{"compound": "Na2TiO3", "system": "(001) film, ~8 Å thick, outermost Na replaced by Ag", "method": "MGGAC", "ionization potential [eV]": 6.4}
{"compound": "stannite Cu2HgSnTe4", "system": "vanadium dopant on a Sn site, 1 in every 4 substituted", "method": "DFT-LDA", "computed E_LUMO − E_HOMO [eV]": 0.000}
{"compound": "monoclinic GaAl2N3", "space_group": "C2/m", "system": "P dopant on a N site (site 1 of 4), 1 in every 18 substituted", "method": "HSE06 hybrid DFT", "substitution energy E_sub [eV]": 5.3}
{"compound": "tetragonal Nb7Mo", "space_group": "I4/mmm", "system": "(100) face, thickness t = 11.5 Å", "method": "HSE06 hybrid DFT", "DOS within ~0.2 eV of EF [states/eV per atom]": 0.913}